First-principles data

compound, space group, system, theory, remark, mass-weighted displacement ΔQ between the charge states (+5/+4) [amu^½ Å], largest displacement of an atom between the charge states (+5/+4) [Å]
monoclinic HfO2, P21/c, "P on O's site, on the O site with 3 Hf neighbours at a mean 2.08 Å, net spin 0 μB at charge +5 and 1 μB at charge +4, in a metastable form at charge +4", HISS, it has rearranged away from the named sites; one charge is never the lowest (negative U); an unsure charge correction, 4.79, 0.42